Calculated properties

[B3LYP-D4/C-PCM with no outer waters] aqueous [Ag(C3H4N2)2]⁺ ion, linear, singlet, ligand bound by 2 ring N, protonated at ring N ×2; ligand, in any protonation state: pyrazole: N-H bond length of the most positive H = 1.018 Å, zero-point energy = 383.0 kJ/mol, coordination number of Ag = 2